Calculated properties

formula  space group  case  theory  remark  energy of substitution [eV]
In7P2As2Sb3  I-4m2  S-for-Sb substitution (site 1 of 2), substitution level 1/6  r²SCAN  -  -0.2
Cd4HgSeTe4  I-4  P-for-Te substitution, substitution level 1/12  LDA  doubtful: it includes the strain energy of another functional's geometry  1.4